Simulation summary

uncovered (111) face of iridium, C atom (bonded to 3 H and Si; one of 3 alike) of intact adsorbed SiMe3(OH), coverage 0.98 per nm²
functional: r2SCAN on r2SCAN+rVV10 geometries
Bader charge of C (ground state): -0.68 e
Bader charge of C (with the core hole, counting its charge): -1.44 e
adsorbate's gain of Bader electrons with the core hole (which overstates the charge transfer): 0.27
range of the initial-state C 1s shifts over the like atoms (highest less lowest): 0.24 eV

ZnTe (F-43m) with Na on 1.56% of the Zn sites (2.8×10²⁰ cm⁻³), periodic array of neutral dopants, at the undoped r2SCAN+rVV10 lattice, no spin-orbit coupling
functional: LAK on r2SCAN geometries
remark: not checked against measurements
Fermi level below the valence band edge: 0.094 eV
Fermi level below the conduction band edge: 2.207 eV

bare Ge(100) with asymmetric dimers in a p(2×2) arrangement, reaction ZrCl4 → ZrCl3* + Cl* (dissociative adsorption), 1.28 nm² cell
functional: r2SCAN+rVV10
Zr-Ge distance at the transition state (a bond that the reaction forms): 2.68 Å
Cl-Ge distance at the transition state (a bond that the reaction forms): 2.23 Å
Zr-Cl distance at the transition state (a bond that the reaction breaks): 3.73 Å
lower bound on the transition state's imaginary frequency: 35 cm-1

silicon (100)-(2×1) with a single bromine on each dimer atom, after 3.4 Br per nm² are replaced by fluorine, 1.18 nm² cell
functional: r2SCAN+rVV10
mean Bader charge before the modification (surface Si bonded to 1 F of the added atoms): 0.64 e
mean Bader charge after the modification (surface Si bonded to 1 F of the added atoms): 0.91 e
mean length of the intact back bonds to Si before the modification (surface Si bonded to 1 F of the added atoms): 2.374 Å
mean length of the intact back bonds to Si after the modification (surface Si bonded to 1 F of the added atoms): 2.379 Å